cubic Rb$_{2}$AgAsF$_{6}$ (Fm$\bar{3}$m)
functional: MACE-MPA-0 (machine-learned potential)
cell volume per atom: 18.7 Å³ per atom

MnPdN2 (I-42d), -3.6% uniaxial strain along [100]
functional: r²SCAN
c lattice constant: 8.571 Å
theoretical density: 7.121 g/cm³
mean NN distance: 1.850 Å
minimum first-shell distance around N: 1.763 Å
longest center-to-vertex distance in the N coordination polyhedron: 1.782 Å
mean transverse strain ε$_{trans}$: 1.602 %

rhombohedral SrCu$_{3}$ (R$\bar{3}$m)
functional: PBEsol
cell volume per atom: 19.2 Å³ per atom

orthorhombic MnFe$_{6}$Pt (Pmm2)
functional: r²SCAN
theoretical density: 9.614 g/cm³
mean NN distance: 2.485 Å
a-axis length: 2.926 Å
unit-cell parameter b: 4.200 Å
c lattice constant: 8.225 Å
mean Pt-site bond distance (CN = 8): 2.579 Å

pseudocubic Si3P4 (P-43m)
functional: r²SCAN
directionally averaged hole effective mass (harmonic mean): 0.314 m_0
polycrystalline shear modulus in the Voigt-Reuss-Hill approximation: 62.61 GPa
polycrystalline Young's modulus (Hill): 148.8 GPa
elastic constant C$_{11}$: 139.3 GPa
elastic constant C$_{12}$: 49.47 GPa

monoclinic Fe$_{9}$Ge (C2/m), ferromagnetic
functional: PBEsol
cell volume per atom: 11.2 Å³ per atom

rhombohedral Mn$_{2}$Pt$_{3}$Ni$_{2}$ (R3m)
functional: PBEsol
formation energy from the elements: 0.01 eV atom⁻¹

rhombohedral Sn$_{2}$Si$_{5}$C$_{4}$Ge$_{3}$ (R3m), under 1.5 GPa pressure
functional: rev-vdW-DF2
mean density of states in a window of roughly ±0.4 eV centred on E$_{F}$: 0.205 states/eV per atom

triclinic Sc$_{2}$Si$_{4}$O$_{11}$ (P$\bar{1}$), -0.8% axial strain in the [100] direction
functional: r2SCAN+D3(BJ)
effective mass of electrons: 1.59 m_0

B2AsN (P-4m2)
functional: HSE06
elastic constant C$_{33}$: 456.4 GPa
elastic constant C$_{44}$: 186.2 GPa
Poisson's ratio (Hill): 0.178
Vickers hardness H$_{V}$ from an empirical formula: 27.91 GPa
polycrystalline longitudinal sound velocity: 9.790 km s⁻¹
transverse sound velocity v$_{t}$ of the polycrystalline aggregate: 6.128 km s⁻¹

rhombohedral AgCu$_{3}$Al$_{3}$ (R3m)
functional: MACE-MPA-0 (machine-learned potential)
remark: without LO-TO splitting
ω$_{max}$(Γ): 285 cm⁻¹

monoclinic Ga$_{3}$Al$_{2}$P$_{4}$Sb (Cm)
functional: PET-OMat-S (machine-learned potential)
cell volume per atom: 22.4 Å³ per atom